Sc-doped antipolar orthorhombic Pbca HfO2 with 12.5% Sc on the cation sites and 3.12% charge-compensating O vacancies on the O sites (in-plane lattice fixed to the polar phase's (001) plane at -2% biaxial strain, most stable orientation of this phase, one Hf28Sc4O62 special quasirandom structure) was studied in r2SCAN+rVV10, where its average QTAIM atomic charge of Sc equals 2.13 e, its average QTAIM atomic charge of Hf equals 2.72 e and its average QTAIM atomic charge of O equals -1.36 e.